Simulation summary

reaction MoO2Br2(g) + 4 BH3(g) → Mo(s) + 2 BH2Br(g) + 2 BH2OH(g) + H2(g) by ωB97M-V with measured sublimation enthalpies (remark: this method missed its lab check) => ΔH$_{r}$ at 298 K -5.44 eV